According to GGA-PBEsol, L12 NiPt3 (space group Pm-3m) has a magnetic moment of 0.00 μ_B/atom.

At the HSE06@PBE level, AlGaAs$_2$ (space group P3m1, No. 156) shows a computed bandgap of 1.31 eV.

According to GGA-PBE, Sn$_6$C$_5$ (space group C2/m, No. 12) (remark: doubtful: it includes the strain energy of another functional's geometry) has a formation energy from the elements of 1.31 eV/atom.

At the PBE+D3(BJ) level, GeF2 (space group Pnma) (-1.5% biaxial strain in the (010) plane) shows a total energy per atom referenced to zero strain of 1.455 meV per atom and a mean in-plane stress σ$_∥$ (positive = tensile) of -0.480 GPa.

According to GGA-PBE, YAg$_3$Br$_6$ (space group Fm-3m, No. 225) (remark: doubtful: the gap is so narrow that the bands may be inverted) has an average electron effective mass of 0.32 m_0.

At the PET-OMat-S (machine-learned potential) level, Mo$_2$CrTaN$_4$ (space group P-6m2, No. 187) (ε_[11-20] = -1.5%, uniaxial) shows an atomic volume of 9.8 Å³ per atom.

At the GGA-PBE level, NbTi$_2$N$_3$ (space group P-3m1, No. 164) shows a lowest optical phonon frequency at Γ (imaginary shown as negative) of 156.1 cm⁻¹.

At the GGA-PBEsol level, Al$_3$As$_2$Sb (space group Imm2, No. 44) (ε_[100] = +0.8%, uniaxial) shows an atomic volume of 25.0 Å³ per atom.